Calculated properties

We ran DFT (PBEsol) on the Sc6NiZn5 (010) surface in Cmmm, No. 65 (20.8 Å thick film) and found that its surface energy is 1.47 J/m².

When the Ba3MgAg2 (110) surface in P4/mmm, No. 123 (5.7 Å thick film) is calculated with r2SCAN meta-GGA, the work function is 2.21 eV.

We ran rVV10 on neutral Cu_i in TaWSe3Te in Imm2, No. 44 (24-atom simulation cell, with respect to the elemental phases) and found that its defect formation energy is 0.22 eV.

When Zr3Co3ZnHg2 in Amm2, No. 38 is calculated with DFT-LDA (remark: doubtful: it includes the strain energy of another functional's geometry), the energy of mixing from ZrCoZn and ZrCoHg in the P-62m structure is -17.02 meV/atom.

When the Ni2AuSn4 (11-20) surface in R-3m, No. 166 (4.2 Å thick film) is calculated with BEEF-vdW (remark: doubtful), the density of states within about 0.2 eV of the Fermi level is 0.570 states/eV per atom.

We ran r2SCAN meta-GGA on Ba2Au2Al6Si3 in I4mm, No. 107 and found that its lattice constant a is 4.431 Å and its lattice constant c is 27.41 Å.

We ran r2SCAN meta-GGA on Ni_Cu (next to 8 Cu and 4 Ga) in AuCu5Ga2 in I4/mmm, No. 139 (1 of 20 replaced) and found that its lattice constant a is 5.283 Å, its lattice constant c is 7.466 Å, its mean distance from the doped site to its 12 nearest neighbours is 2.611 Å and its change in volume per atom is -0.367 %.

When LaNiSb in P63/mmc is calculated with WC (remark: doubtful: it includes the strain energy of another functional's geometry), the energy of formation is -0.80 eV per atom.

We ran HSE06+D3(BJ) on a 2D form of Sn3TeSe8 in R-3m, No. 166 (2-layer slab) (remark: doubtful: this k-mesh is coarse for a metal) and found that its electron affinity is 5.27 eV.

We ran HSE06 hybrid DFT on the MnNiP (001) surface in P4/nmm, No. 129 (11.6 Å thick film) and found that its work function is 3.63 eV.

When neutral V_Mo (next to 4 Mo and 4 Ta) in Ta2Mo3 in R-3m, No. 166 (35-atom supercell, Ta-rich conditions) is calculated with PET-MAD-S 1.6 (machine-learned potential), the defect formation energy is 3.35 eV.

We ran TM on MgScGa in Pnma and found that its density of states within about 0.4 eV of the Fermi level is 0.585 states/eV per atom.

When Pt_Cr (site 2 of 3) in Cr2Se3 (chromium sesquiselenide) in P-31c, No. 163 (1 of 16 replaced) is calculated with DFT (PBEsol), the substitution energy is 0.90 eV.

We ran DFT-LDA on the Ti3Cu2Al4 (110) surface in C2/m, No. 12 (11.2 Å thick film) and found that its work function is 3.94 eV.

When Sr3CaPd2Ni2As8 in Cm, No. 8 is calculated with DFT-LDA (remark: doubtful: it includes the strain energy of another functional's geometry), the energy of mixing from Sr2PdNiAs4 and Ca2PdNiAs4 in the Amm2 structure is 6.685 meV/atom.

We ran HSE06 hybrid DFT on neutral Zn_Fe in ScFeZn4 in F-43m, No. 216 (24-atom simulation cell, with respect to the elemental phases) (remark: doubtful: it includes the strain energy of another functional's geometry) and found that its defect formation energy is 0.20 eV.

When neutral V_Ir in HfIr4Al3 in P4/mmm, No. 123 (32-atom simulation cell, with respect to the elemental phases) is calculated with r2SCAN meta-GGA, the defect formation energy is 2.02 eV.

We ran r2SCAN+D3(BJ)-ATM on the Mg3Sc4Rh (110) surface in P4/mmm, No. 123 (11.5 Å thick film) (remark: doubtful: the cells may be in different spin or electronic states, so their differences needn't come from the stated change) and found that its work function is 3.52 eV.

When I substituting for S (site 1 of 5) in ZrSn3S5Te3 in P3m1 (1 in 15) is calculated with SevenNet-l3i5 (machine-learned potential) (remark: doubtful: it includes the strain energy of another functional's geometry), the substitution energy is 0.09 eV.

We ran HSE06+D3(BJ) on neutral V_Sn (next to 3 S and 3 Se) in Hf2Sn2S7Se in P3m1, No. 156 (periodic cell with 36 atoms) and found that its theoretical widest gap near the Fermi level is 1.208 eV and its theoretical gap between filled and empty levels is 1.208 eV.

We ran DFT (PBEsol) on the Sc4Ru3Fe (100) surface in I4/mmm, No. 139 (11.2 Å thick film) and found that its work function is 4.06 eV.

When NaTl2CrCl6 in P-3m1 is calculated with r2SCAN+rVV10, the theoretical band gap is 2.62 eV.

When Mg2HgZnTe4 in P-4m2, No. 115 is calculated with MS-PBEl, the theoretical widest gap near the Fermi level is 1.228 eV and the theoretical gap between filled and empty levels is 1.228 eV.

We ran PBEsol+SOC on the HfNbMnCo (110) surface in F-43m, No. 216 (4.3 Å thick film) and found that its work function is 4.17 eV.

When Cs2CuAuI6 in I4/mmm, No. 139 is calculated with PET-OMat-S+D3(BJ) (machine-learned potential), the elastic constant C44 is 2.99 GPa, the Poisson's ratio (Hill average) is 0.298, the longitudinal speed of sound in a polycrystal is 1.959 km/s, the transverse speed of sound in a polycrystal is 1.051 km/s and the elastic Debye temperature is 102.9 K.

We ran PET-OMat-S (machine-learned potential) on Zr3CoNi2Al3 in P-62m, No. 189 and found that its volume is 15.9 Å³ per atom.

When In substituting for Sc in Sc4ZrN4 in I4/m (1 in 16) is calculated with r2SCAN meta-GGA, the lattice constant a is 7.202 Å, the lattice constant c is 4.510 Å, the mean distance from the doped site to its 5 nearest neighbours is 2.377 Å and the change in volume per atom is 0.491 %.

We ran GAM on the (100) surface of Zr2TiSi2 in P4/mbm (10.2 Å film) (remark: doubtful: it includes the strain energy of another functional's geometry) and found that its surface energy is 2.78 J/m².

We ran r2SCAN+SOC on Au_Mg (4-fold site) in Mg5ZnGa2 in P6_3/mmc, No. 194 (1 of 30 replaced) (remark: doubtful: it includes the strain energy of another functional's geometry) and found that its substitution energy is -0.76 eV.

When a 2D form of PbClI in P3m1, No. 156 (number of layers: 1) is calculated with r2SCAN+rVV10, the theoretical band gap is 3.36 eV.

We ran HSE06 hybrid DFT on neutral V_Zr (site 2 of 2) in Zr4AlC2Sb in P-6m2, No. 187 (32-atom simulation cell, with respect to the elemental phases) (remark: doubtful: it includes the strain energy of another functional's geometry) and found that its defect formation energy is 5.97 eV.

When the (10-10) surface of MgIrGe in P-62m (22.8 Å film) is calculated with MS0 (remark: doubtful: it includes the strain energy of another functional's geometry), the surface energy is 1.82 J/m².